DFT results

InGaZnO₄ (amorphous, quench rate = 270 K/ps), metal atom (of those within 4 Å) whose 1s level changes most at interstitial H (charge +1) | r²SCAN (remark: such values missed their lab check, which had only other elements; a learned potential made the glass; most sites include a lasting rearrangement of the glass) | average absolute ¹¹⁵In quadrupole coupling constant C_Q over 9 sites occupied by In 221 MHz | min. absolute ¹¹⁵In QCC (C_Q, 9 In sites) 88 MHz | ¹¹⁵In nuclear quadrupole coupling constant C_Q (absolute value, maximum over 9 indium sites) 318 MHz | 1σ scatter of absolute ¹¹⁵In C_Q values over 9 sites occupied by In 79 MHz | ¹¹⁵In NMR quadrupolar coupling magnitude abs(C_Q), averaged over the 4 sites with 5 In–O bonds each 194 MHz